Computed values

compound & space group & case & method & substitution energy [eV] \\
\hline
In$_2$GaP$_3$ & P2$_1$, No. 4 & Zn dopant on a Ga site, 1 in 4 & PET-MAD-S 1.6 (machine-learned potential) & 0.59 \\